intermetallic YAl$_{2}$ [#191] by GGA-PBEsol -> lowest zone-center optical phonon frequency (negative if imaginary) 153.1 cm-1
Mo3WO12 [P1] by r²SCAN -> lowest zone-center optical phonon frequency (negative if imaginary) 67.68 cm-1
CdZn3Se3Te [Cm], +3% uniaxial strain along [001] by HSE -> lowest zone-center optical phonon frequency (negative if imaginary) 35.89 cm-1
famatinite In$_{0.25}$Ga$_{0.75}$As, at p = 1.5 GPa by GGA-PBEsol -> lowest zone-center optical phonon frequency (negative if imaginary) 61.19 cm-1
intermetallic ZrPd$_{5}$ [#65] by EAM (force field) -> lowest zone-center optical phonon frequency (negative if imaginary) 100.2 cm-1
In5As4Sb [I-4], +1.2% shear strain between [001] and [110] by PET-OMat-S (machine-learned potential) -> lowest zone-center optical phonon frequency (negative if imaginary) 53.31 cm-1
intermetallic WPdPt [#63], +1.2% (100) biaxial strain by r²SCAN -> lowest zone-center optical phonon frequency (negative if imaginary) 79.39 cm-1
Pd5ZnSe [P4/mmm] by HSE -> lowest zone-center optical phonon frequency (negative if imaginary) 80.43 cm-1